Computed values

formula; space group; system; functional; remark; result
surface-fluorinated rutile-type SnO2(110) with an areal F density of 9.3 nm⁻²; -; top Sn atom (originally bonded to 5 O and 1 F) carrying 4 SCH3 (the surface has 4 F fewer), lateral cell area of 1.29 nm²; r2SCAN+rVV10; "a state may be metastable; sensitive to the slab's thickness"; "Bader charge of the Sn atom 1.75 e; total Bader charge of the ligands -1.18 e; outward displacement of the Sn atom 2.56 Å; length of the Sn atom's shortest bond to the surface 2.15 Å; number of the Sn atom's remaining bonds to the surface 1"
reaction Ni(Cp)* → Ni(cyclo[CCHCHCHCH])* + H* on Al-terminated Ni2Al3(10-11); -; -; harmonic transition-state theory on RPBE//rev-vdW-DF2; -; "log10 of the forward rate constant in s⁻¹ (200 °C) -3.8; log10 of the forward rate constant in s⁻¹ (300 °C) -1.0; log10 of the forward rate constant in s⁻¹ (400 °C) 1.0; log10 of the backward rate constant in s⁻¹ (300 °C, per site at unit coverages) 1.5"
the reaction SiH3CH3* → SiH2CH3* + H* on Si-terminated TaSi2(10-12) precovered with 17.7 Ta per nm²; -; 1.53 nm² cell; optB88-vdW//rev-vdW-DF2; "the same calculation in rev-vdW-DF2 missed its lab check on clean surfaces' barriers; it may split as it lands; the layer has a lower arrangement that the search missed; further bonds break past the saddle"; activation barrier from the adsorbed reactant 0.36 eV
IrSi (iridium monosilicide); No. 62; fluorine interstitial, ground-state configuration, F substitutes on the Si sublattice and kicks the Si atom out, 1 Si + 1 Ir nearest neighbours, Si atoms displaced from ideal positions; r2SCAN; rough, from a coarse k-mesh; relaxation volume 12.3 Å³
reaction AlH* → Al* + H* on Al/Cu-terminated η2-CuAl(001) (axes b < c < a); -; -; rev-vdW-DF2; this method missed its lab check; activation barrier from the adsorbed reactant 0.59 eV
cubic (zinc blende) AlN with 4.17% cation substitution by Si and 4.17% anion substitution by C; -; no applied stress, one SQS realization with cell contents Al46Si2C2N46; r2SCAN; not checked against measurements; energy relative to the wurtzite phase 47.2 meV per formula unit
w-aluminium nitride; -; pair made of boron at the aluminum position and lithium at the aluminum position, charge 0, spin 1, about C1 symmetry, nucleus: N with 1 B at 1.61 Å, 2 Al at 1.96 to 1.98 Å and 1 Li at 2.33 Å, with the most spin; HSE06; -; "isotropic ¹⁴N hyperfine coupling a 13.1 MHz; axial ¹⁴N hyperfine coupling b (A∥ = a + 2b) 18.1 MHz; quadrupole coupling eQVzz/h of ¹⁴N 4.86 MHz; field-gradient asymmetry η 0.43; net spin on the atom (in its Voronoi cell) 0.767 electrons; net s spin on the atom (in its PAW sphere) 0.019 electrons"
amorphous 4:1:1 indium-gallium-zinc oxide; -; "O atom (bonded to 1 In, 1 Ga and 2 Zn; 2.55 Å from the defect) at an O vacancy holding one H (charge -1; as H on metal; the missing O was bonded to 3 In and 1 Zn; nearest metals In at 1.9 Å, Zn at 2.2 Å, In at 2.3 Å, In at 2.5 Å and Ga at 3.2 Å)"; r2SCAN; "such values missed their lab check; a learned potential made the glass; it may ionize in a larger cell; metals trap two of the electrons, and in HSE06 such forms are almost never as stable as charge +1; the sign means little, as η is near 1"; "quadrupole coupling C_Q of ¹⁷O 2.49 MHz; field-gradient asymmetry η 0.97"